crystal; case; functional; remark; result
acetylacetone (enol) adsorbed on amorphous Ta2O5 with 4.7 OH per nm²; coverage 0.79 × 10¹⁴ cm⁻², molecular state; r2SCAN+rVV10; "one small patch, and a learned potential made the glass; the surface is metastable, as it has a lower form"; "shortest hydrogen bond (O-H···O, from the surface's H to the acceptor) 1.72 Å; largest change in O-H bond length on adsorption -0.021 Å"
SiMe2(NMe2)2 adsorbed on hydroxylated β-Ga2O3(010), with 5.8 terminal OH and 5.8 bridging OH per nm²; coverage 0.73 × 10¹⁴ cm⁻², molecular state; r2SCAN+rVV10; -; "shortest hydrogen bond (O-H···N, from the surface's H to the acceptor) 1.69 Å; largest change in Si-N bond length on adsorption 0.044 Å; largest change in C-N bond length on adsorption 0.015 Å; largest change in Si-C bond length on adsorption -0.012 Å"